First-principles data

Crystal; Symmetry; System; Functional; Remark; Result
RbKCu4Cl4I2; Pm; +1.5% biaxial strain in the (100) plane; r2SCAN; doubtful; reciprocal of the direction-averaged inverse hole effective mass 3.204 m_e
orthorhombic CBr2S4; Pna2_1; -; r2SCAN+rVV10; -; reciprocal of the direction-averaged inverse hole effective mass 1.933 m_e
orthorhombic Y2TaNbO8; Pnc2; under 12 GPa pressure; TPSS; doubtful; reciprocal of the direction-averaged inverse hole effective mass 3.450 m_e
cotunnite-type CdF2; -; ε_biax = +2% in the (010) plane; r2SCAN; doubtful: two programs disagree under PBEsol; reciprocal of the direction-averaged inverse hole effective mass 5.576 m_e
WCl6; R-3; -; rev-vdW-DF2; doubtful; reciprocal of the direction-averaged inverse hole effective mass 1.288 m_e
BeHgGe2P4; I-4; -; GLLB-SC; -; reciprocal of the direction-averaged inverse hole effective mass 0.224 m_e
BaIn2O4; R-3m; +3.6% shear strain between [1-100] and [11-20]; r2SCAN+D3(BJ); doubtful; reciprocal of the direction-averaged inverse hole effective mass 2.665 m_e
monoclinic ZrMoWO8; Cm; -0.75% axial strain in the [010] direction; HSE06; doubtful; reciprocal of the direction-averaged inverse hole effective mass 1.898 m_e
orthorhombic Ta2O5; Pbam; -2% axial strain in the [100] direction; mBJ; doubtful; reciprocal of the direction-averaged inverse hole effective mass 5.091 m_e
monoclinic In2Se3S2; Cm; -; r2SCAN+D3(BJ); -; reciprocal of the direction-averaged inverse hole effective mass 0.400 m_e
trigonal Mg2SiS4; P-3m1; +1% axial strain in the [11-20] direction; r2SCAN; -; "reciprocal of the direction-averaged inverse hole effective mass 2.200 m_e; ΔE vs. the undeformed cell 0.352 meV atom⁻¹; uniaxial normal stress (compression negative) 0.605 GPa"
BaSrCu2S2F2; P4mm; -; PBEsol; -; reciprocal of the direction-averaged inverse hole effective mass 0.860 m_e
Sr2AuAsO6; C2/m; +1.5% biaxial strain in the (010) plane; mBJ; -; reciprocal of the direction-averaged inverse hole effective mass 3.500 m_e
monoclinic In2Ga4SeS5; Cm; [010], [100] shear strain component = +3.6%; rev-vdW-DF2; -; "reciprocal of the direction-averaged inverse hole effective mass 0.287 m_e; ΔE vs. the undeformed cell 1.526 meV atom⁻¹; σ_shear 0.561 GPa"
monoclinic Ga5AlP2Sb4; C2; -; PBEsol; -; reciprocal of the direction-averaged inverse hole effective mass 0.114 m_e
β-Zn2V2O7; -; ε_biax = -4.5% in the (001) plane; PBEsol; doubtful: it relaxed to a cell whose proportions differ from the given one's by over 8%; "reciprocal of the direction-averaged inverse hole effective mass 1.348 m_e; ΔE vs. the undeformed cell 23.91 meV atom⁻¹; mean in-plane stress (negative in compression) -7.332 GPa"